DFT results

Formula	Symmetry	Theory	Remark	Mixing enthalpy with respect to R-3m Li2Pd3SN8 and R-3m Li2Pt3SN8 [meV per atom]
monoclinic Li2N8PdPt2S	C2/m, No. 12	RPBE	doubtful: it includes the strain energy of another functional's geometry	-6.305